Calculated properties

| compound | symmetry | functional | result | expt. |
|---|---|---|---|---|
| UPdSn | P6/mmm | HSE06 | theoretical E<sub>g</sub> 0.00 eV | UPdSn (GaGeLi type, P63mc): band gap 0 eV (a metal, no gap) |
| MgIn2SiN4 | I-42m | mBJ | electron effective mass 0.26 m_e | - |